Computed values

Mg2Ir2Al in No. 71, (010) facet, film thickness 5.6 Å | HSE06 (remark: doubtful: it includes the strain energy of another functional's geometry) | surface formation energy 2.09 J/m2
Hf2Ga2Al in No. 43 | r2SCAN | unit-cell edge length a 9.340 Å | cell parameter along the b axis 13.91 Å | c-axis lattice parameter 5.379 Å | density 9.950 g/cc | nearest-neighbor distance averaged over all atoms 2.637 Å | minimum distance between any two atoms 2.528 Å
USbS in P4/nmm, (100) surface, 4.0 Å film | HSE06 | magnetic moment per atom 1.00 Bohr magnetons per atom
Sr3BiO6 in No. 148, bismuth-site antimony, 1 out of 4 | HSE06 | N(E) within ~0.4 eV of E_F 0.798 states/eV per atom
Y4Ga2O in No. 139, (100) facet, film thickness 9.0 Å | BEEF-vdW (remark: doubtful: the cells may differ in a second way, such as a distortion that only some of them made, so their differences needn't come from the stated change) | WF 2.95 eV
AgCu6In in No. 187 | MS-PBEl | N(E) within ~0.4 eV of E_F 0.263 states/eV per atom
Ca2ZnGa3Al4 in No. 115, neutral gallium self-interstitial, periodic cell with 30 atoms | vdW-DF2 | N(E) within ~0.4 eV of E_F 0.290 states/eV per atom
Sr2Mg3Ag2 in No. 12, magnesium-site zinc (next to 4 Ag and 2 Mg), 1 out of 12 | r2SCAN | unit-cell edge length a 11.47 Å | cell parameter along the b axis 4.579 Å | c-axis lattice parameter 8.062 Å | average distance from the impurity site to the 6 nearest atoms 2.858 Å | atomic volume change ΔΩ/Ω_0 -1.432 %
CaLaPdAu in No. 216 | r²SCAN+SOC | ΔH_f -0.81 eV/atom
WPt3Cu2 in No. 123 | PBEsol | spectral reflectance at 589 nm 59.78 % | index of refraction at 589 nm 3.249 | absorption index k at 589 nm 3.776 | index of refraction at 193 nm 1.506 | absorption index k at 193 nm 2.002
ScAlN2 in No. 10 | r2SCAN | unit-cell edge length a 5.267 Å | cell parameter along the b axis 3.035 Å | c-axis lattice parameter 10.07 Å
wolframite-type magnesium wolframate in No. 13, magnesium-site copper, 1 out of 4 | HSE06 | calculated energy of the lowest unoccupied state relative to the highest occupied state 3.136 eV | net spin magnetization integrated over the cell 1 μB | largest local spin magnetic moment μ_spin 0.810 μB
V2MoRu3 in No. 123, neutral vanadium antisite on the ruthenium site (14-fold site), periodic cell with 24 atoms | r²SCAN+SOC | N(E) within ~0.4 eV of E_F 0.794 states/eV per atom
YbB2 in P6/mmm, Ga substituting for B, 1 in 36 | MS-PBEl (remark: doubtful) | N(E) within ~0.4 eV of E_F 0.321 states/eV per atom
PdPtSn in P-62m, Zn substituting for Sn (next to 6 Pd and 3 Pt), 1 in 9 | PBEsol | substitution energy 0.53 eV
Sc3BiSbTe in No. 5 | MACE-MPA-0 (machine-learned potential) | shear sound speed (polycrystalline) 2.451 km s⁻¹ | θ_D from the mean sound velocity 272.5 K
BaNb2O6 in Pbam, (100) surface, 9.1 Å film | HSEsol | electron affinity χ 3.15 eV
TiRh2 in No. 65, (010) facet, film thickness 11.8 Å | r2SCAN | WF 4.90 eV
V2Ru in P-3m1, (11-20) surface, 8.4 Å film | PBEsol | surface formation energy 3.09 J/m2
TaMo3Se6Te2 in No. 1, neutral molybdenum self-interstitial, periodic cell with 24 atoms | r²SCAN+rVV10 (remark: doubtful: the cells may differ in a second way, such as a distortion that only some of them made, so their differences needn't come from the stated change) | N(E) within ~0.4 eV of E_F 0.255 states/eV per atom
RuAsO4 in No. 109, oxygen-site nitrogen (next to 2 As and 1 Ru), 1 out of 16 | r2SCAN | unit-cell edge length a 6.331 Å | c-axis lattice parameter 6.002 Å | average distance from the impurity site to the 3 nearest atoms 1.898 Å | atomic volume change ΔΩ/Ω_0 -0.640 %
InGa5TeSe5 in No. 8, isolated sheet, thickness 1 layer | HSE12s | calculated minimum direct band gap 2.624 eV
CePtSi in No. 109, (100) facet, film thickness 6.1 Å | PBEsol | surface formation energy 1.66 J/m2
VFeF6 in No. 148, iron-site nickel, 1 out of 4 | PBEsol | N(E) within ~0.4 eV of E_F 0.545 states/eV per atom | spin polarization near the Fermi level -99.98 % | net spin magnetization integrated over the cell 10 μB | largest local spin magnetic moment μ_spin 3.766 μB
TaNb2W2Mo, (100) film, about 10 Å thick (on the ordered crystal's own axes), with Al for the outermost Mo | r2SCAN | WF 3.74 eV
Ta2Nb, (10-10)-oriented film, film thickness ~12 Å, {211}-oriented with respect to the parent cubic axes, Zr in place of the outermost Ta | r2SCAN | WF 3.20 eV
Cs2AgCuBr6 in No. 139, cesium-site barium, doped with 25% barium | r2SCAN (remark: doubtful: the moment doesn't fit the electron count, so bands are partly filled on this k-mesh) | net spin magnetization integrated over the cell 1.556 μB | largest local spin magnetic moment μ_spin 0.319 μB
AuO in No. 14, (110) facet, film thickness 10.9 Å | HSE06 (remark: doubtful: it includes the strain energy of another functional's geometry) | surface formation energy 1.11 J/m2
Hf2Pt9Ga in No. 123, neutral missing platinum atom (site 2 of 4), 24-atom host supercell, chemical potentials taken from the elemental phases | HSE06 (remark: doubtful: it includes the strain energy of another functional's geometry) | energy of formation 2.34 eV
La2Au4GaSi3 in No. 115, neutral missing lanthanum atom, periodic cell with 30 atoms | r2SCAN | average nearest-neighbor outward relaxation at the defect site -0.023 Å | largest displacement of a host atom 0.088 Å
Co2Pt3Ni4 in C2/m | r²SCAN+rVV10 (remark: doubtful: it includes the strain energy of another functional's geometry) | ΔH_f -0.11 eV/atom
CsRbI2Cl12 in No. 166 | PET-MAD-S 1.6+D3(BJ) (machine-learned potential) | Voigt–Reuss–Hill shear modulus 7.09 GPa | Young's modulus (Voigt–Reuss–Hill average) 18.09 GPa | second-order elastic constant C11 21.30 GPa | second-order elastic constant C12 10.27 GPa | second-order elastic constant C13 6.73 GPa | second-order elastic constant C33 32.31 GPa